Calculated properties

* α-cristobalite SiO2(101) with 4.9 Si-H per nm², etch step (*O)3SiH + HF(g) → (*O)3SiF + H2(g) (HF replacing H), simulation box with 1.63 nm² in-plane area: r²SCAN+rVV10 (remark: charges from the smooth valence density) net Bader charge on the Si atom involved in the reaction at the transition state 3.21 e, net Bader charge on the F atom involved in the reaction at the transition state -0.78 e